Compound  Case  Method  Remark  κ_lat perpendicular to c at 300 K [W/mK]  Lattice contribution to the thermal conductivity in the c direction at 300 K [W/mK]
4H-CSi  Cu substitutional on Si (Cu_Si), 4H phase, Si h-site, charge q = 0, 3 unpaired spins, defect density 1e20 cm⁻³  PBEsol (partly with r2SCAN force constants) + T-matrix and Boltzmann transport  the same calculation in r2SCAN missed its lab check; leaves out scattering by the defect's spin or reorientation; from a small supercell, whose images affect the defect strongly  193  172